α-cristobalite SiO<sub>2</sub>(101) with a single-silanol density of 4.9 nm⁻², band of the bend of OH bonded to Si (mixed with the Si-O stretch of OH bonded to Si; motion of the slab's own bonds; the lower in wavenumber of 2 such; one mode per cell) at the reacting site before the step O-MoCl4* + H2O → O-MoCl3(OH)* + HCl (earlier: MoCl5 binds at O-H and loses Cl as HCl), computational cell 1.6 nm² in area by GGA-PBEsol (remark: not checked against measurements) => infrared intensity I<sub>⊥</sub> (per cell, field perpendicular to the surface plane) 2.0 km/mol
SiMe3(NHSiMe3) adsorbed on aminated monoclinic HfO2(001), with 3.8 bridging NH2 and 3.8 bridging OH per nm², molecular adsorption, coverage 0.95 nm⁻² by rev-vdW-DF2//r²SCAN+rVV10 (remark: not checked against measurements; the surface is metastable, as it has a lower form) => E<sub>ad</sub> (negative values indicate attraction to the surface) -0.74 eV